According to DFT-PBEsol, Ca3PSb in Pmm2 (-2.25% (010) biaxial strain) has a longest distance from P to its first shell of neighbours of 2.847 Å and a strain normal to the (010) plane of 1.314 %.